DFT results

otherwise H-covered Ge(001)-2×1, reaction SiF4(g) → SiF3* + F* (dissociative adsorption) at the two atoms of one dimer (bare Ge and bare Ge), 2.56 nm² cell | r2SCAN+rVV10 | d_Si-Ge (new bond, final state): 2.35 Å | d_F-Ge (new bond, final state): 1.76 Å